First-principles data

crystal  space group  method  G-modulus [GPa]  Young modulus [GPa]
Os2Ca2O7  Fd-3m  r²SCAN  98  247